{"compound": "interstitial H in amorphous In-Ga-Zn-O with an In:Ga:Zn atomic ratio of 2:2:1", "system": "N = 168 atoms, sample 8", "method": "r2SCAN + transition-state theory", "remark": "a learned potential made the glass; the activation energy is too high, to judge by measurements", "lg(D / cm² s⁻¹) at 100 °C for q = +1": -15.2, "lg(D / cm² s⁻¹) at 200 °C for q = +1": -12.3, "lg(D / cm² s⁻¹) at 300 °C for q = +1": -10.5, "lg(D / cm² s⁻¹) at 400 °C for q = +1": -9.2}
{"compound": "amorphous In-Ga mixed oxide with a molar In-to-Ga ratio of 3:1", "system": "O atom (neighbours Ga at 2.10 Å (which has 5 O), In at 2.20 Å (5 O), In at 2.21 Å (5 O), In at 2.21 Å (6 O)), defect-free quenched configuration #8, spectral broadening 1 eV, measured ZnO peak used as the energy calibration standard", "method": "r2SCAN with half a core hole", "remark": "not checked against measurements; a learned potential made the glass", "oxygen K-edge photoabsorption cross section at peak 1 of 3 [Mb]": 1.33, "O K-edge absorption cross section at the 2nd of 3 peaks [Mb]": 1.00, "σ_peak (O K-edge XAS, peak 3 of 3) [Mb]": 0.93}
{"compound": "amorphous In-Ga-Zn oxide (In:Ga:Zn = 2:3:1)", "system": "O atom (bonded to 2 Ga and 1 Zn; 3.11 Å from the defect) at interstitial H (charge +1; as a hydroxyl; nearest metals Ga at 2.4 Å, In at 2.5 Å, Ga at 2.5 Å, Ga at 2.8 Å and Ga at 3.0 Å)", "method": "r2SCAN", "remark": "such values missed their lab check; a learned potential made the glass; includes a lasting rearrangement of the glass", "nuclear quadrupole coupling constant C_Q of ¹⁷O [MHz]": 3.88, "quadrupole asymmetry parameter η": 0.71}
{"compound": "β-Si3N4(0001) (NH2: 6.0 nm⁻², NH: 6.0 nm⁻²)", "system": "etch step (*N)2(*NH)SiF + HF(g) + H2O(g) → (*N)2SiF2···*NH2 + H2O(g) (HF adding across the Si-N back bond (to *NH), with H2O as the proton's relay; biaxially strained by -4%), 1.38 nm² supercell", "method": "HSE06-D3(BJ)//r2SCAN+rVV10 with a CCSD(T) cluster correction", "remark": "not checked against measurements; other bonds change too", "energy of the separated products relative to the separated reactants [eV]": 0.45, "energy of the adsorbed products relative to the separated reactants [eV]": 0.08, "desorption energy of the gas-phase product [eV]": 0.36}
{"compound": "InAl3P4", "space_group": "#215", "system": "substitutional copper impurity at the indium site, ordered alloy, chemical potentials referenced to the elemental phases", "method": "r2SCAN with HSE06 band edges", "remark": "not checked against measurements", "defect formation enthalpy with the Fermi energy at midgap [eV]": 1.94, "favored charge state for the Fermi level at the gap center [e]": -1}
{"compound": "amorphous Ga-Zn mixed oxide with a molar Ga-to-Zn ratio of 5:1", "system": "Ga atom (bonded to 4 O; 3.19 Å from the defect) at an O vacancy holding two H (charge +2; as one H on metal and a hydroxyl; the missing O was bonded to 3 Ga; nearest metals Ga at 1.8 Å, Ga at 2.0 Å, Ga at 2.2 Å, Ga at 3.1 Å and Zn at 3.6 Å)", "method": "r2SCAN", "remark": "such values missed their lab check; a learned potential made the glass; the sign means little, as η is near 1", "NQCC C_Q for Ga-71 [MHz]": 17.9, "quadrupole asymmetry parameter η": 1}
{"compound": "silicon vacancy (V_Si) in the vicinity of the Si(001)-Si2N2O interface", "system": "Si side of interface 1, 0.9 Å in, 2×N + 2×Si bonding", "method": "HSE06", "remark": "one site in one model; the carrier is trapped on other atoms nearby; its rebonding leaves an atom further out short of a bond", "net spin polarization N↑ − N↓ in charge state 0 [μB]": 0.00, "shortest N-Si internuclear distance across the vacancy with the defect in charge state 0 [Å]": 1.77}
{"compound": "single Al adatom at a B-type step on Al(111) with Ge in every other edge site", "method": "transition-state theory on r2SCAN+rVV10", "remark": "this method missed its lab check on barriers; the adatom is metastable, as it's lower once it enters or rearranges the surface; the added element's arrangement is assumed", "interlayer mass-transport rate per path, hopping mechanism, downward, at 25 °C [s⁻¹]": 7.9e+10}